Calculated properties

hexagonal GaTe (space group #194), freestanding sheet, 3-layer slab / PBE / electron affinity (EA) 3.91 eV
magnesium mercury telluride MgHg2Te3 (space group #119), (100) surface plane, 9.2 Å thick layer / LAK / ionization energy 5.31 eV
tantalum niobium oxide TaNb5O15 (space group #1) / HSE06@PBE / calculated bandgap energy 4.61 eV
rocksalt RbBr, (110) surface plane, 9.9 Å thick layer / r2SCAN / mean nearest-neighbour distance 3.373 Å / film thickness measured between the outermost atomic centers 7.241 Å / minimum interatomic distance 3.365 Å